First-principles data

| Crystal | Space group | Case | Theory | Remark | Magnetic moment per atom [μ_B/atom] |
|---|---|---|---|---|---|
| tetragonal CdCoO2 | P4/mmm | - | DFT (PBEsol) | not the ground state | 0.75 |
| tetragonal ScCuCr2S4 | P4/mmm | at p = 5 GPa | DFT (PBE) | - | 0.00 |
| Ba2LiOsO6 | Fm-3m | - | DFT (PBE) | - | 0.05 |
| orthorhombic RuCoNi3Al5 | Amm2 | uniaxial [010] strain of -3% | DFT-LDA | - | 0.00 |